Computed values

Q: What does HSE06-D3(BJ)//r²SCAN+rVV10 give for the reaction O-H* + MoCl5 → O-MoCl4* + HCl at a full inhibitor layer of 2,2,6,6-tetramethyl-3,5-heptanedione (enol) (bound by Hthd + OH* → C11H19O2* + H2O; 1.4 per nm²), less one molecule per cell, on amorphous SiO2 with 4.1 OH per nm² (1.45 nm² cell) (remark: not checked against measurements; from a constrained structure, not a true saddle; one patch of a glass that a learned potential made; the products lie above the transition state; the slab has a lower form)?
A: The transition-state energy (relative to the separated reactants) is -0.74 eV and the shift of the transition-state energy by the inhibitor (inhibited less uninhibited surface, each at its best site) is -0.24 eV.

Task: estimate the optB88-vdW//r²SCAN+rVV10 result for the reaction Ru(tmm)(CO)3 → Ru(tmm)(CO)2* + CO (Ru(tmm)(CO)3 = tricarbonyl(trimethylenemethane)ruthenium) at a full inhibitor layer of 1,2,4-triazole (bound by triazole + NH2* → C2H2N3* + NH3; 3.4 per nm²), less one molecule per cell, on amorphous Si3N4 film surface with NH2 and NH site densities of 4.3 and 4.3 nm⁻², respectively (cell footprint 1.16 nm²) (remark: not checked against measurements; its edge-sharing tetrahedra may be unusually reactive; one patch of a glass that a learned potential made; the slab has a lower form).
Answer: transition-state energy (relative to the separated reactants) 0.95 eV, activation barrier (from the adsorbed state) 1.91 eV, shift of the transition-state energy by the inhibitor (inhibited less uninhibited surface, each at its best site) 0.24 eV, reaction energy (from the separated reactants to the adsorbed products) 0.29 eV and reaction energy (from the separated reactants to the separated products) 0.59 eV

Q: What does ωB97M-V//r²SCAN+rVV10 give for the reaction O-H* + HfCl4 → O-HfCl3* + HCl at a full inhibitor layer of acetic acid (bound by AcOH + OH* → C2H3O2* + H2O; 5.4 per nm²), less one molecule per cell, on amorphous Al2O3 surface with an OH density of 7.2 nm⁻² (cell footprint 1.11 nm²) (remark: not checked against measurements; one patch of a glass that a learned potential made; the reference layer relaxed to a lower form; the slab has a lower form)?
A: The transition-state energy (relative to the separated reactants) is 0.04 eV, the activation barrier (from the adsorbed state) is 1.95 eV, the shift of the transition-state energy by the inhibitor (inhibited less uninhibited surface, each at its best site) is 1.96 eV and the reaction energy (from the separated reactants to the separated products) is -0.54 eV.

Task: estimate the r²SCAN+rVV10 result for the reaction MoCl5 → MoCl4* + Cl* at a full inhibitor layer of 1,3-diisopropylimidazol-2-ylidene (bound by IiPr → C9H15N2* + ½ H2; 1.3 per nm²), less one molecule per cell, on bare (110) face of tungsten (cell footprint 1.48 nm²) (remark: not checked against measurements; from a constrained structure, not a true saddle).
Answer: transition-state energy (relative to the separated reactants) -6.86 eV and shift of the transition-state energy by the inhibitor (inhibited less uninhibited surface, each at its best site) -0.10 eV

Q: What does r²SCAN+rVV10 give for the reaction Ru(dmbd)(CO)3 → Ru(dmbd)(CO)2* + CO* (Ru(dmbd)(CO)3 = tricarbonyl(2,3-dimethylbutadiene)ruthenium) at a full inhibitor layer of butanethiol (bound by BuSH → C4H9S* + ½ H2; 5.6 per nm²) on bare TiN(100) (1.78 nm² cell) (remark: not checked against measurements; from a constrained structure, not a true saddle; the inhibitors move aside, over an unknown barrier; the reference layer relaxed to a lower form)?
A: The transition-state energy (relative to the separated reactants) is 5.64 eV and the shift of the transition-state energy by the inhibitor (inhibited less uninhibited surface, each at its best site) is 6.63 eV.

Q: What does optB88-vdW//r²SCAN+rVV10 give for the reaction [C2H3O2]* + HfCp2Cl2 → Cl* + [C2H3O2]Hf(C5H5)2Cl* (HfCp2Cl2 = dichlorobis(cyclopentadienyl)hafnium) at a full inhibitor layer of acetic acid (bound by AcOH + OH* → C2H3O2* + H2O; 6.7 per nm²) on amorphous HfO2 with 6.7 OH per nm² (1.19 nm² cell) (remark: not checked against measurements; a higher saddle may lie on the way; an unconfirmed saddle; one patch of a glass that a learned potential made)?
A: The transition-state energy (relative to the separated reactants) is 0.19 eV and the activation barrier (from the adsorbed state) is 1.33 eV.

Q: What does rev-vdW-DF2//r²SCAN+rVV10 give for the reaction [C5H14NSi]* + HfCp(OMe)3 → OMe* + [C5H14NSi]Hf(C5H5)(OMe)2* (HfCp(OMe)3 = (cyclopentadienyl)trimethoxohafnium) at a full inhibitor layer of (dimethylamino)trimethylsilane (bound by SiMe3(NMe2) → SiC5H14N* + ½ H2; 1.9 per nm²) on bare Ru(0001) (1.57 nm² cell) (remark: not checked against measurements; an unconfirmed saddle)?
A: The transition-state energy (relative to the separated reactants) is 1.75 eV and the activation barrier (from the adsorbed state) is 1.96 eV.

Q: What does r²SCAN+rVV10 give for the reaction Si-C + H2 → Si-H + H-C of one molecule with one Si-C bond in amorphous silicon oxycarbide with 9% C and no H (modelled as Si42C10O64) (at one 1.98 Å bond picked for a low transition state and for a low product, with the attacked Si bonded to 3 O and 1 C, and the leaving C to 4 Si at angles of 108°, 108° and 120° to the bond) (remark: barely checked against measurements; the glass is a bond-switching model; other bonds change too; probably about 0.2 eV too low, to judge by coupled cluster on molecules)?
A: The transition-state energy (relative to the free gas and the empty glass) is 1.75 eV and the activation barrier (from the molecule's lowest state beside the bond) is 1.88 eV.

Q: What does r²SCAN+rVV10 give for the reaction InMe3 → InMe2* + Me* (InMe3 = trimethylindium) at a full inhibitor layer of butanethiol (bound by BuSH → C4H9S* + ½ H2; 5.9 per nm²) on bare (110) face of molybdenum (cell footprint 1.54 nm²) (remark: not checked against measurements; a higher saddle may lie on the way; from a constrained structure, not a true saddle; the inhibitors move aside, over an unknown barrier)?
A: The transition-state energy (relative to the separated reactants) is 1.56 eV and the activation barrier (from the adsorbed state) is 2.02 eV.

Q: What does rev-vdW-DF2//r²SCAN+rVV10 give for the reaction PH3(g) → PH2* + H* (dissociative adsorption) at the two atoms of one dimer (bare Si and bare Si) on clean Si(001)-2×1, with one Sb atom in the nearest like top site that isn't bonded to the site (2.36 nm² cell) (remark: r2SCAN+rVV10 missed its lab check on barriers)?
A: The transition-state energy (relative to the separated reactants) is -0.43 eV and the reverse barrier is 1.77 eV.